{"formula": "clean wz-ZnO(10-10) surface", "case": "surface Zn atom (bonded to 3 O, and to Cl of the adsorbate; level with the adsorbate-free surface's top heavy atom; one of 3 alike) beside the adsorbed product of the step SiCl3* → SiCl2* + Cl* (earlier: Si2Cl6 dissociates at its bond to SiCl3; SiCl3 = trichlorosilyl), adsorbed at a surface density of 0.75 × 10¹⁴ per cm²", "xc": "HSE06 ΔSCF on r2SCAN+rVV10 geometries", "remark": "its lab check passed, but had no case like this; the product may have lower forms", "Zn 2p3/2 binding energy shift relative to the substrate peak [eV]": 0.23}